Computed values

Formula	Functional	Remark	0 K thermochemical threshold energy [eV]
gas-phase electron–CoI₃ collision process yielding the CoI₂⁺ fragment ion, a neutral I atom and 2 free electrons	PBE0-D3(BJ)//ωB97X-D3(BJ)	not checked against measurements; includes a large, rough spin-orbit shift; a ground state's spin is unsure	10.27